Calculated properties

Cu₂HfSe₃ (#11), nanosheet, 1 layer; r2SCAN+D3(BJ)-ATM; direction-averaged hole mass m_h (harmonic mean) 0.556 m_0
AlGaIn₂P₃Sb (#6); r2SCAN; direction-averaged hole mass m_h (harmonic mean) 0.178 m_0; G_Hill 37.58 GPa; isotropic Young's modulus in the Voigt–Reuss–Hill (VRH) scheme 95.26 GPa; mixing enthalpy with respect to Amm2 In₃GaP₃Sb and Amm2 Al₃GaP₃Sb 5.496 meV atom⁻¹; ν_H 0.268; Vickers hardness predicted by an empirical model 5.675 GPa
As₃BiMg₄Rb₄ (#107); PBEsol; direction-averaged hole mass m_h (harmonic mean) 0.526 m_0; mixing enthalpy with respect to P4/nmm RbMgAs and P4/nmm RbMgBi 15.28 meV atom⁻¹
Ag₃SSe₃Ta (#160); HSE06; direction-averaged hole mass m_h (harmonic mean) 0.670 m_0
GeS₂Se₂Sn (#11), nanosheet, 1 layer; rev-vdW-DF2; direction-averaged hole mass m_h (harmonic mean) 0.487 m_0
Li₃NaO₄ (#8); PBEsol (remark: doubtful); direction-averaged hole mass m_h (harmonic mean) 2.167 m_0
Br₂GeI₂Rb₂ (#139); PBEsol; direction-averaged hole mass m_h (harmonic mean) 0.147 m_0; G_Hill 6.94 GPa; isotropic Young's modulus in the Voigt–Reuss–Hill (VRH) scheme 18.25 GPa; C11 41.44 GPa; C12 7.78 GPa
InGaAlAs3 (P3m1); SCAN; direction-averaged hole mass m_h (harmonic mean) 0.104 m_0
I₂NbSSe (#2); rVV10; direction-averaged hole mass m_h (harmonic mean) 1.419 m_0; G_Hill 12.79 GPa; isotropic Young's modulus in the Voigt–Reuss–Hill (VRH) scheme 32.48 GPa; ν_H 0.270
BaO₄Pb₃ (#6); MVS; direction-averaged hole mass m_h (harmonic mean) 1.074 m_0
C₂FKO₆Pb₂ (#194), nanosheet, 2 layers; r2SCAN+D3(BJ); direction-averaged hole mass m_h (harmonic mean) 1.943 m_0
rock-salt YN (Fm-3m); HLE16; direction-averaged hole mass m_h (harmonic mean) 0.419 m_0
KNaTlPO4 (I-4); PBEsol (remark: doubtful); direction-averaged hole mass m_h (harmonic mean) 1.300 m_0
Ba₂CaLi₄P₄Sr (#12); LDA; direction-averaged hole mass m_h (harmonic mean) 0.214 m_0
In4Se3S (P2/m), sheet, 2 layers; LDA; direction-averaged hole mass m_h (harmonic mean) 3.324 m_0
Be6Mn8Si6O24SeS (P23); r2SCAN (remark: not the ground state; doubtful); direction-averaged hole mass m_h (harmonic mean) 7.222 m_0
GeLu₄O₁₄Sn₃ (#166); PBEsol (remark: doubtful); direction-averaged hole mass m_h (harmonic mean) 1.110 m_0
SnGe2SiS8 (P2); PBEsol (remark: doubtful); direction-averaged hole mass m_h (harmonic mean) 1.315 m_0
LiS (#69); vdW-DF3-opt1; direction-averaged hole mass m_h (harmonic mean) 0.786 m_0
Br₆SnZr (#12), nanosheet, 1 layer; r2SCAN+D3(BJ); direction-averaged hole mass m_h (harmonic mean) 0.289 m_0
BaBi₂SSr₃ (#107); SOGGA; direction-averaged hole mass m_h (harmonic mean) 0.182 m_0
In2Al2PAs3 (Cmm2); r2SCAN; direction-averaged hole mass m_h (harmonic mean) 0.204 m_0; G_Hill 37.55 GPa; isotropic Young's modulus in the Voigt–Reuss–Hill (VRH) scheme 95.54 GPa; ν_H 0.272; Vickers hardness predicted by an empirical model 5.670 GPa; v_L (polycrystal) 5.155 km/s
BiO₈TaY₂ (#119); PBEsol (remark: doubtful); direction-averaged hole mass m_h (harmonic mean) 2.011 m_0
AlIn₃N₈Si₂Zn₂ (#5); SG4 (remark: doubtful); direction-averaged hole mass m_h (harmonic mean) 0.588 m_0
Cd₂PoS (#122); r2SCAN-L (remark: doubtful: the gap is so narrow that the bands may be inverted); direction-averaged hole mass m_h (harmonic mean) 0.090 m_0
Cd₄HgSSe₄ (#44); BLYP; direction-averaged hole mass m_h (harmonic mean) 0.129 m_0
HfPtSe₈Sn₂ (#8); r2SCAN+D3(BJ); direction-averaged hole mass m_h (harmonic mean) 0.537 m_0
Cs2AgNbS4 (Fddd); r2SCAN; direction-averaged hole mass m_h (harmonic mean) 1.724 m_0
BaGeAsP (I212121); r2SCAN; direction-averaged hole mass m_h (harmonic mean) 0.338 m_0; G_Hill 22.69 GPa; isotropic Young's modulus in the Voigt–Reuss–Hill (VRH) scheme 58.69 GPa; mixing enthalpy with respect to I4̄2d BaGeP₂ and I4̄2d BaGeAs₂ 5.911 meV atom⁻¹; ν_H 0.293; v_L (polycrystal) 4.013 km/s
Hf₂S₄Se₂Zr (#5); r2SCAN+D3(BJ); direction-averaged hole mass m_h (harmonic mean) 0.694 m_0
Zn2SnS4 (P-42m); PBEsol; direction-averaged hole mass m_h (harmonic mean) 0.425 m_0; median optical excitation energy 5.460 eV
Ba3AsPO2Se6 (P3m1); PBEsol (remark: doubtful); direction-averaged hole mass m_h (harmonic mean) 0.577 m_0